CrGa4Ge in P4/mmm by DFT (r2SCAN) → magnetic moment per atom 0.0 μB per atom